First-principles data

r2SCAN+rVV10 run on CsRbB₂Cl₈ (P3̄) finished: volume per atom = 27 Å3/atom